| Formula | Space group | System | Method | Remark | Result |
|---|---|---|---|---|---|
| reaction Al(N(CH3)2)(Me-amd)* → Al(Me-amd)* + N(CH3)2* on Al-terminated Ni2Al3(10-11) | - | Me-amd: N,N'-dimethylacetamidinate | harmonic transition-state theory on RPBE//rev-vdW-DF2 | - | log10 of the forward rate constant in s⁻¹ (200 °C) 2.9; log10 of the forward rate constant in s⁻¹ (300 °C) 4.5; log10 of the forward rate constant in s⁻¹ (400 °C) 5.7; log10 of the backward rate constant in s⁻¹ (300 °C, per site at unit coverages) 6.3 |
| isolated Pt atom adsorbed on the bare (10-10) facet of wurtzite ZnO | - | - | transition-state theory on PBEsol with r2SCAN+rVV10's prefactor | the same calculation in r2SCAN+rVV10 missed its lab check on barriers; the adatom is metastable, as it's lower once it enters or rearranges the surface | rate per path of hopping in the easiest direction (25 °C) 9.3e+06 s⁻¹; rate per path of hopping in the easiest direction (100 °C) 9.4e+07 s⁻¹; rate per path of hopping in the easiest direction (250 °C) 1.3e+09 s⁻¹; rate per path of hopping in the easiest direction (400 °C) 5.6e+09 s⁻¹ |
| fluorinated monoclinic ZrO2(001), with 7.5 bridging F per nm² | - | etch step HBr(g) → Br (on 1 Zr) + H (on 1 O) (HBr splitting its H-Br bond, starting over Zr and O), 1.07 nm² cell | r2SCAN+rVV10 | charges from the smooth valence density | total Bader charge of the atoms that came from the gas (with the products adsorbed) 0.05 e |
| Ta(N(CH3)2)2 adsorbed on Al-terminated Al3Ta(110) precovered with 17.2 Al per nm² | - | in-plane cell area 1.4 nm² | rev-vdW-DF2 | this method missed its lab check on clean surfaces | formation energy (against Ta(s), CH4(g), NH3(g) and H2(g)) 2.96 eV; change in adsorption energy from the clean surface (positive if weaker) 0.25 eV |
| AlN | - | Co interstitial defect, defects of charge -1 at 1×10²⁰ cm⁻³, no scattering by free electrons or holes, mean over crystal directions | PBEsol (partly with r2SCAN force constants) + T-matrix and Boltzmann transport | the same calculation in r2SCAN missed its lab check on dopants that give free carriers; the defect's scattering is probably a little low; from a small supercell, whose images affect the defect strongly | lattice thermal conductivity at 300 K (with only the defect's force-constant change, as if it had no mass) 176 W/(m K) |
| In-Ga-O in the amorphous phase (In:Ga at. ratio 1:5) | - | O atom (of a hydroxyl; neighbours Ga at 1.88 Å (which has 5 O), Ga at 1.95 Å (4 O); H at 0.993 Å; 0.99 Å from the defect) at an O vacancy with two H 4.0 and 5.8 Å away (charge +2; as one H on metal and a hydroxyl; the missing O was bonded to 3 Ga; the metals nearest to the vacant site are Ga at 2.1 Å, Ga at 2.2 Å, Ga at 2.6 Å, Ga at 2.8 Å and Ga at 3.0 Å) | LAK on r2SCAN geometries | such values missed their lab check; a learned potential made the glass; includes a lasting rearrangement of the glass; the sign means little, as η is near 1 | quadrupole coupling C_Q of ¹⁷O -4.88 MHz; field-gradient asymmetry η 0.99 |
| β-Ga2O3 | C2/m | Pd substituting for Ga, charge 0, spin 1/2, on the Ga site with 6 O at a mean 2.00 Å, about C1 symmetry, nucleus: Pd with 6 O at 2.00 to 2.23 Å, part of the defect and with the most spin | DD-PBE0 on HSE06 geometries | transition-metal guests' couplings missed their lab check; the orbital term is left out, and may be large | axial ¹⁰⁵Pd hyperfine coupling b (A∥ = a + 2b) -38.4 MHz |
| α-cristobalite SiO2(101) with 4.9 single silanols per nm² | - | C atom (bonded to H, 2 C and Sc; C-C 1.42 Å, C-Sc 2.46 Å; one of 8 alike) of intact adsorbed Sc(MeCp)3, coverage 0.61 per nm² | PBEsol ΔSCF on r2SCAN+rVV10 geometries | not checked against measurements; partly dissociated, with a bond stretched by over 18% | core-level C 1s binding-energy shift (relative to C bonded to H, 2 C and Sc in gaseous Sc(MeCp)3, a mean over 8 such atoms) -0.19 eV |
| InP | - | Cd substituting for In neighboring Si substituting for In, charge 0, Cs symmetry, local vibrational mode: the 4th highest of 8 found about its light atoms, mostly of atoms other than the defect's Si, in a phonon gap | r2SCAN meta-GGA | its lab check passed, but had no case like this; further local modes may be missing | harmonic wavenumber 274 cm-1 |
| GaAs | F-43m | C replacing Ga at the As-core Frank partial of vacancy type, 1/3⟨111⟩ partial dislocation, line along ⟨110⟩, fault in the (111) plane, core configuration of lowest energy found, periodic images of the defect 16.0 Å apart along the line | r2SCAN meta-GGA | not checked against measurements | transition level above the bulk valence band (+1/0, at the core) 0.24 eV; transition level above the bulk valence band (0/-1, at the core) 0.79 eV; transition level above the bulk valence band (+1/0, in the bulk) 0.85 eV |
| BN | F-43m | K on B's site, with the pure elements as reservoirs | HSE06 hybrid DFT | not converged with the cell's size; not checked against measurements | formation energy with Fermi level in mid gap 16.89 eV; most stable charge with Fermi level in mid gap -1 e; formation energy with Fermi level at valence band top (charge +2) 15.16 eV; formation energy with Fermi level at valence band top (charge +1) 16.00 eV; formation energy with Fermi level at valence band top (charge 0) 17.68 eV; formation energy with Fermi level at valence band top (charge -1) 19.79 eV |
| Pmc2₁ MgZnO2 with an H-for-O substitution level of 1.56% (6.6×10²⁰ cm⁻³) | - | ordered alloy, periodic array of neutral dopants, site beside 2 Mg and 2 Zn, at the undoped r2SCAN lattice, site symmetry m | r2SCAN meta-GGA | not checked against measurements; another form is close in energy, and other methods may prefer it | lattice strain along a if the cell were freed 0.108 %; lattice strain along b if the cell were freed 0.159 %; lattice strain along c if the cell were freed 0.125 %; linear lattice strain per dopant density 1.97 Å³; calculated change in the band gap from the dopants' lattice strain alone -0.013 eV |
| 3C polytype of SiC (F-43m) with manganese substituting for 3.12% of the carbon at a dopant density of 1.5×10²¹ cm⁻³ | - | supercell with periodic neutral dopants, lattice constants from r2SCAN for the undoped host, m site, no spin-orbit | HSE06 on r2SCAN geometries | not checked against measurements; another form is close in energy, and other methods may prefer it | calculated mean energy of the second-lowest minority-spin Mn d level in the gap (above the valence band edge) 1.56 eV; calculated bottom of the second-lowest minority-spin Mn d level in the gap (above the valence band edge) 1.21 eV; calculated top of the second-lowest minority-spin Mn d level in the gap (above the valence band edge) 1.87 eV; filling of the second-lowest minority-spin Mn d level in the gap 100 %; share on Mn of the second-lowest minority-spin Mn d level in the gap 61 % |
| HfZrO4 | Pc | Ti substituting for Hf neighboring a H interstitial defect, polar orthorhombic phase, Hf and Zr in alternate (001) planes, charge -3, spin 1, about C1 symmetry, nucleus: Hf with 7 O at 2.04 to 2.28 Å, 3.53 Å from the atom with the most spin | r2SCAN on HSE06 geometries | - | net spin on the atom (in its Voronoi cell) 0.003 electrons |
| amorphous In-Ga-Zn oxide (In:Ga:Zn = 3:2:1) | - | Ga atom (bonded to 4 O; 2.77 Å from the defect) at interstitial H (charge -1; as a hydroxyl; nearest metals In at 2.6 Å, Zn at 2.6 Å, In at 2.7 Å, Ga at 2.8 Å and Ga at 3.0 Å) | r2SCAN meta-GGA | not checked against measurements; a learned potential made the glass; it may ionize in a larger cell; metals trap two of the electrons, and in HSE06 such forms are almost never as stable as charge +1; without the cell's charged background, about 0.2 eV higher per unit of positive charge; with the core hole its sign may differ | initial-state Ga 1s binding-energy shift (relative to its element's mean in the defect-free film) -0.17 eV; initial-state Ga 1s binding-energy shift (relative to the same atom without the defect) 0.10 eV |
| Ge(111), with one H on each top Ge atom | - | etch step (*Ge)2GeBr2 + HBr(g) → (*Ge)GeBr3 + *GeH (HBr breaking the Ge-Ge back bond; once the site has reacted with 1 HBr), 1.25 nm² cell | rev-vdW-DF2//r2SCAN+rVV10 | r2SCAN+rVV10 missed its lab check on barriers | activation barrier (from the adsorbed state) 1.52 eV; transition-state energy (relative to the separated reactants) 1.24 eV; reverse barrier 1.40 eV |